Simulation summary

the reaction Al(N(CH3)2)2(Cp)* → Al(N(CH3)2)2* + (Cp)* on Al/Rh-terminated RhAl(110) was studied in rev-vdW-DF2 (remark: this method missed its lab check; an earlier saddle may be higher), where its activation barrier relative to the adsorbed reactant equals 0.08 eV and its apparent activation barrier, referenced to the gas-phase reactant equals -2.83 eV.
Within optB88-vdW//rev-vdW-DF2, the splitting of adsorbed Ta(NH3)Br into adsorbed Ta(NH2)Br and one hydrogen adatom on the nitrogen-terminated (10-11) plane of epsilon-phase TaN (remark: the same calculation in rev-vdW-DF2 missed its lab check) is found to have an activation barrier relative to the adsorbed reactant of 0.61 eV.
Within optB88-vdW//rev-vdW-DF2, the surface reaction CH3C(O)CHC(CH2)O(ads) → CH3CCHC(CH2)O(ads) + O(ads) on ScSi(010) with mixed Sc/Si termination (c < a < b) (remark: the same calculation in rev-vdW-DF2 missed its lab check; the program warned about an electronic state; the surface itself rearranges) is found to have an activation barrier relative to the adsorbed reactant of 1.22 eV.
CH3C(O)2N(a) → CH3C(O)O(a) + N(a) on the Cu(111) facet was studied in RPBE//rev-vdW-DF2, where its activation barrier relative to the adsorbed reactant equals 0.19 eV.
the reaction CO* → C* + O* on Si-terminated tetragonal MoSi2(112) was studied in optB88-vdW//rev-vdW-DF2 (remark: the same calculation in rev-vdW-DF2 missed its lab check; the surface itself rearranges), where its activation barrier relative to the adsorbed reactant equals 0.74 eV and its apparent activation barrier, referenced to the gas-phase reactant equals 0.01 eV.
Within rev-vdW-DF2, the surface reaction Ru(CH2CHCHCH2)_ads → Ru(CH2CHCHCH)_ads + H_ads on Ru(0001) with 11.8 × 10¹⁴ cm⁻² of preadsorbed O (in-plane cell area 1.02 nm²) (remark: this method missed its lab check on clean surfaces' barriers; the barrier may be too high, as the path starts above the reactants' lowest state) is found to have an activation barrier relative to the adsorbed reactant of 1.30 eV and a reverse barrier referenced to the products adsorbed separately of 0.47 eV.
Si2H6* dissociation into SiH3SiH2* and H* on the Si-terminated C49-TiSi2(021) surface (a < c < b) was studied in r2SCAN+rVV10//rev-vdW-DF2 (remark: the same calculation in rev-vdW-DF2 missed its lab check), where its activation barrier relative to the adsorbed reactant equals 0.04 eV and its apparent activation barrier, referenced to the gas-phase reactant equals -0.30 eV.
the reaction CH3NH2* → CH2NH2* + H* on Si-terminated Mo3Si(110) was studied in RPBE//rev-vdW-DF2, where its activation barrier relative to the adsorbed reactant equals 1.63 eV and its apparent activation barrier, referenced to the gas-phase reactant equals 1.01 eV.
the reaction CH2OH* → CH2* + OH* on Al-terminated RuAl(100) was studied in RPBE//rev-vdW-DF2, where its activation barrier relative to the adsorbed reactant equals 0.56 eV.
Within r2SCAN+rVV10//rev-vdW-DF2, CCC* → C2* + C* on Al/Ni-terminated NiAl(110) (remark: the same calculation in rev-vdW-DF2 missed its lab check) is found to have an activation barrier relative to the adsorbed reactant of 1.11 eV.
Within rev-vdW-DF2, C2H5* → CH3CH* + H* on the Ni/Si-terminated NiSi(010) surface (lattice parameters b < a < c) (remark: this method missed its lab check) is found to have an activation barrier relative to the adsorbed reactant of 1.30 eV.
Within optB88-vdW//rev-vdW-DF2, the reaction SiCl2N(C(CH3)(NCH(CH3)2))(CH(CH3)2)* → SiClN(C(CH3)(NCH(CH3)2))(CH(CH3)2)* + Cl* on Co/Si-terminated CoSi2(110) (remark: the same calculation in rev-vdW-DF2 missed its lab check; the saddle has no imaginary mode on a rigid slab) is found to have an activation barrier relative to the adsorbed reactant of 0.34 eV.